When a (001) film of NbGe (about 10 Å thick, with Mn for the outermost Nb) is calculated with HSE, the computed bandgap energy is 0.0 eV.

We ran HSE03 on a (100)-oriented orthorhombic scandium indium aluminum nitride ScIn3AlN5 surface (Imm2, no. 44) (6.9 Å film) and found that its computed bandgap energy is 1.2 eV.

When monoclinic iridium copper oxide IrCuO3 (C2/m, no. 12) is calculated with HSE, the computed bandgap energy is 0.0 eV.

When monoclinic hafnium zirconium chloride HfZr3Cl8 (Cm, no. 8) is calculated with HSE06+D3(BJ), the computed bandgap energy is 1.3 eV.

When a (100)-oriented tetragonal intermetallic LaScPt2Zn surface (I-4m2, no. 119) (4.1 Å film) is calculated with HSE, the computed bandgap energy is 0.0 eV.

We ran HSE12 on a (101)-oriented tetragonal tantalum ruthenium germanide TaRu3Ge2 surface (P4/mmm, no. 123) (11.4 Å film) and found that its computed bandgap energy is 0.0 eV.

When a (11-20)-oriented rhombohedral In5Te2SeS2 surface (R-3m, no. 166) (6.2 Å film) is calculated with GGA-PBEsol, the computed bandgap energy is 0.0 eV.

We ran HSE on a (100)-oriented monoclinic tantalum vanadium carbide TaV5C4 surface (C2/m, no. 12) (18.4 Å film) and found that its computed bandgap energy is 0.0 eV.

When a (100)-oriented tetragonal intermetallic IrRhCo2 surface (I-4m2, no. 119) (7.2 Å film) is calculated with HSE, the computed bandgap energy is 0.0 eV.

We ran r2SCAN+D3(BJ) on a 2D sheet of trigonal InSbSSe2 (P3m1, no. 156) (2 layers) and found that its computed bandgap energy is 0.5 eV.

We ran PBEsol+DMFT on the (001) surface of Cu4MnTe4 (I-42m) (5.9 Å film) and found that its computed bandgap energy is 0.0 eV.

We ran r2SCAN0 on monoclinic tin zirconium fluoride Sn2ZrF8 (C2/m, no. 12) and found that its computed bandgap energy is 6.0 eV.

We ran HISS on a (110)-oriented monoclinic intermetallic Y4CoAg surface (C2/c, no. 15) (13.5 Å film) and found that its computed bandgap energy is 0.0 eV.

We ran r²SCAN on a (110)-oriented tetragonal intermetallic La5YAg4 surface (P4/mmm, no. 123) (5.3 Å film) and found that its computed bandgap energy is 0.0 eV.

We ran HSE03 on the (110) surface of Zr2Ag3 (I4/mmm) (7.1 Å film) and found that its computed bandgap energy is 0.0 eV.

When a (0001)-oriented rhombohedral intermetallic Ti3W4 surface (R-3m, no. 166) (6.3 Å film) is calculated with r2SCAN+SOC, the computed bandgap energy is 0.0 eV.

We ran BLYP on hexagonal intermetallic Sc3RhCu2Al3 (P-62m, no. 189) and found that its computed bandgap energy is 0.0 eV.

When a sheet of Cu2MoCl6 (R-3) (1 layer) is calculated with PBEsol+DMFT, the computed bandgap energy is 0.0 eV.

We ran SCAN+rVV10 on a (100)-oriented tetragonal Th2NSbO surface (I-4m2, no. 119) (10.0 Å film) and found that its computed bandgap energy is 0.0 eV.

We ran HSE on monoclinic calcium titanium tungsten oxide CaTi2WO8 (C2/m, no. 12) and found that its computed bandgap energy is 3.5 eV.

When a (0001)-oriented trigonal intermetallic La2Pt6Zn surface (P-3m1, no. 164) (18.2 Å film) is calculated with vdW-DF-cx, the computed bandgap energy is 0.0 eV.

We ran HSE on a (100)-oriented tetragonal intermetallic Nb6NiCu surface (I4/mmm, no. 139) (9.3 Å film) and found that its computed bandgap energy is 0.0 eV.

When tetragonal intermetallic Zr4NiGa (P4/mcc, no. 124) is calculated with MS-B86bl, the computed bandgap energy is 0.0 eV.

When monoclinic HfTiS2Se2 (P2/m, no. 10) is calculated with vdW-DF-cx, the computed bandgap energy is 0.0 eV.